Calculated properties

V_O with NH added, near the amorphous SiO2/amorphous InGaZnO4 interface, depth in a-InGaZnO4 = 6.4 Å, relative to interface 1 by TASK (remark: one site in one model; shallow levels aren't counted; the passivant doesn't stay bonded at the defect; a nearby site is lower; a lower state of another sort isn't counted; includes a wider rearrangement of the stack; a more oxidized form may be more stable) → stable charge with the Fermi level at the VBM of amorphous InGaZnO4 6 e
O vacancy with added N near the amorphous Al2O3/amorphous InGaZnO4 interface, depth in a-Al2O3 = 0.6 Å, relative to interface 1 by HISS (remark: one site in one model; shallow levels aren't counted; the passivant doesn't stay bonded at the defect; includes a wider rearrangement of the stack; a more oxidized form may be more stable; its depth differs with its charge) → stable charge with the Fermi level at the VBM of amorphous InGaZnO4 5 e
O interstitial near the amorphous HfO2/amorphous InGaZnO4 interface, 1.1 Å deep in amorphous InGaZnO4 measured from interface 1, +2 state with 1 Hf, 1 O and 1 Zn neighbours, -2 state with 2 In and 1 Zn neighbours by HSE06 (remark: one site in one model; shallow levels aren't counted; includes a wider rearrangement of the stack; the defect moves or rebonds away from this site) → stable charge with the Fermi level at the VBM of amorphous InGaZnO4 2 e, stable charge with the Fermi level at the CBM of amorphous InGaZnO4 -2 e